## Ni impurity in a Σ7 [-111](321) symmetric tilt boundary of FCC Rh, substitutional at Rh site, 3.7 solute atoms/nm²
DFT (r2SCAN) results
remark: the functionals differ on the solute's moment
Ni dopant magnetic moment: 0.61 Bohr magnetons